Q: What does MVS give for CsCl-type CoSi?
A: The density of states within about 0.2 eV of the Fermi energy is 0.707 states/eV per atom, the average Fermi velocity is 2.314 10⁵ m/s, the DOS spin polarization near E_F is -71.57 % and the largest on-site spin moment is 0.809 μB.

Q: What does HSE06 give for TiIn3 (I4/mmm)?
A: The density of states within about 0.2 eV of the Fermi energy is 0.385 states/eV per atom and the average Fermi velocity is 5.996 10⁵ m/s.

Task: estimate the SCAN+rVV10 result for Ru2GeSn (P4/mmm).
Answer: density of states within about 0.2 eV of the Fermi energy 0.206 states/eV per atom and average Fermi velocity 6.553 10⁵ m/s

Task: estimate the HISS result for orthorhombic iron nickel boride Fe3NiB2 (Fmm2, #42).
Answer: density of states within about 0.2 eV of the Fermi energy 0.262 states/eV per atom, DOS spin polarization near E_F -9.93 % and largest on-site spin moment 3.186 μB

Task: estimate the LDA result for hexagonal intermetallic ZrPtGa (P6_3/mmc, #194).
Answer: density of states within about 0.2 eV of the Fermi energy 0.520 states/eV per atom

Q: What does TPSS give for monoclinic strontium lanthanum oxide SrLaO4 (Cm, #8) (biaxial ε_∥ = +0.75%, (100) plane) (remark: doubtful: the average over energy may be far from the value at the Fermi level itself, and can even change the other way)?
A: The density of states within about 0.2 eV of the Fermi energy is 1.164 states/eV per atom.

Task: estimate the HSE06 result for monoclinic intermetallic Ta5Ru (C2/m, #12) (uniaxially strained by +1.5% along [010]).
Answer: density of states within about 0.2 eV of the Fermi energy 0.544 states/eV per atom, strain energy per atom 2.800 meV atom⁻¹ and uniaxial normal stress (compression negative) 3.361 GPa

Task: estimate the LDA result for Bi4Se2S (R-3m) (at 4.5 GPa).
Answer: density of states within about 0.2 eV of the Fermi energy 0.100 states/eV per atom

Task: estimate the PBEsol result for Ba2VS2Se2 (I4/mmm).
Answer: density of states within about 0.2 eV of the Fermi energy 0.424 states/eV per atom, DOS spin polarization near E_F 79.15 %, G_H 28.48 GPa, isotropic Young's modulus in the Voigt–Reuss–Hill (VRH) scheme 73.82 GPa, elastic tensor component C11 110.8 GPa and elastic tensor component C12 59.53 GPa

Q: What does WC give for tetragonal intermetallic AuCu (I4_1/amd, #141)?
A: The density of states within about 0.2 eV of the Fermi energy is 0.302 states/eV per atom and the average Fermi velocity is 10.23 10⁵ m/s.

Task: estimate the HSE12 result for tetragonal intermetallic Mo3Ru2Cu (P4/mmm, #123).
Answer: density of states within about 0.2 eV of the Fermi energy 0.715 states/eV per atom

Q: What does HSE06 give for HfW (P21/m)?
A: The density of states within about 0.2 eV of the Fermi energy is 0.732 states/eV per atom and the average Fermi velocity is 4.423 10⁵ m/s.

Q: What does PBEsol give for Y2Zr3Zn2 (R3m) (on the lattice of La2Zr3Zn2) (remark: doubtful: the average over energy may be far from the value at the Fermi level itself, and can even change the other way)?
A: The density of states within about 0.2 eV of the Fermi energy is 0.699 states/eV per atom.

Task: estimate the r2SCAN result for HfSTe (C2/m).
Answer: density of states within about 0.2 eV of the Fermi energy 0.108 states/eV per atom

Task: estimate the PBEsol result for trigonal intermetallic MgCu3In2 (P-3m1, #164).
Answer: density of states within about 0.2 eV of the Fermi energy 0.283 states/eV per atom, free-carrier plasma energy averaged over all directions 7.207 eV, Drude ħω_p (ab-plane component) 7.255 eV, c-axis Drude plasma frequency 7.112 eV, directionally averaged resistivity–mean free path product 10.60 10⁻¹⁶ Ω m² and in-plane ρ_0 × λ (⊥ c) 10.72 10⁻¹⁶ Ω m²

Q: What does HSE06 give for IrAl7 (Cmmm)?
A: The density of states within about 0.2 eV of the Fermi energy is 0.285 states/eV per atom.

Q: What does HSE06 give for orthorhombic InBPAs (Pmm2, #25)?
A: The density of states within about 0.2 eV of the Fermi energy is 0.175 states/eV per atom.

Task: estimate the AM05 result for tetragonal lanthanum iron antimonide LaFeSb2 (P4/nmm, #129) (remark: not the ground state; doubtful).
Answer: density of states within about 0.2 eV of the Fermi energy 0.771 states/eV per atom

Task: estimate the HISS result for orthorhombic intermetallic MgPt2In (Pmm2, #25).
Answer: density of states within about 0.2 eV of the Fermi energy 0.210 states/eV per atom and average Fermi velocity 13.29 10⁵ m/s

Q: What does r2SCAN give for V2W (C2/m)?
A: The density of states within about 0.2 eV of the Fermi energy is 1.133 states/eV per atom, the G_H is 53.21 GPa, the isotropic Young's modulus in the Voigt–Reuss–Hill (VRH) scheme is 148.3 GPa, the ν (Hill average) is 0.393, the polycrystalline longitudinal sound velocity is 5.196 km s⁻¹ and the shear sound speed (polycrystalline) is 2.179 km s⁻¹.

Q: What does r2SCAN give for phi-In2Ag (I4/mcm, #140) (at 0.5 GPa)?
A: The density of states within about 0.2 eV of the Fermi energy is 0.377 states/eV per atom.

Q: What does revTPSS give for beta-MoB (Cmcm) (+3.6% biaxial strain in the (100) plane)?
A: The density of states within about 0.2 eV of the Fermi energy is 0.484 states/eV per atom, the average Fermi velocity is 5.605 10⁵ m/s, the strain energy per atom is 48.49 meV atom⁻¹ and the average in-plane stress (tensile positive) is 20.19 GPa.

Q: What does PBEsol give for Ta2N (P63/mmc) (on the lattice of Re2N)?
A: The density of states within about 0.2 eV of the Fermi energy is 0.427 states/eV per atom.

Q: What does TPSS give for rhombohedral ZnPb3STe3 (R3m, #160) (constrained to the Hg3ZnSTe3 lattice)?
A: The density of states within about 0.2 eV of the Fermi energy is 0.195 states/eV per atom.